DFT results

formula, space group, system, theory, outward relaxation of surface Nd atoms relative to the slab center [Å]
Nd2BiN (110) surface, "P4/nmm, #129", "outermost layer half a plane of Nd, subsurface NdBiN", r²SCAN+rVV10, -0.31